First-principles data

TPSSh predicts that Rb2Sr4Bi2O9F (Pmmm) (middle dopant–dopant configuration) (remark: doubtful: the cell's symmetry or starting geometry may have kept it from a lower structure) has a calculated occupied-unoccupied gap of 0.318 eV.
HSE06 hybrid DFT gives the (110) facet of iron aluminum boride (Fe3Al2B2) (Cmmm) (11.4 Å thick film) a net magnetization of 0.8 Bohr magnetons per atom.
GGA-PBEsol predicts that intermetallic Ag2Al3 (0001) (R-3m) (10.8 Å thick film) has a calculated E_gap of 0.0 eV.
PET-OMat-S (machine-learned potential) predicts that intermetallic HfV8MoW2 (P3m1) has a K0 of 194 GPa.
r2SCAN+SOC predicts that intermetallic Hf3IrAu2Al3 (P31m) has a D(E) averaged from about 0.4 eV below to about 0.4 eV above EF of 0.461 states/eV per atom.
HSE06 hybrid DFT predicts that the (100) surface of Na2CdTiO4 (I-4) (12.7 Å film) has a mean nearest-neighbour (NN) spacing of 1.959 angstrom, a slab thickness d between the centres of the outermost atoms of 11.88 angstrom and a minimum interatomic distance of 1.710 angstrom.
HSE03 predicts that AgBO2 (001) (C2/c) (11.4 Å thick film) has a calculated E_gap of 3.2 eV.
r2SCAN+SOC predicts that Ag2Zn2AlGaSe6 (P1) (remark: doubtful: it includes the strain energy of another functional's geometry) has a formation energy per atom of -0.7 eV per atom.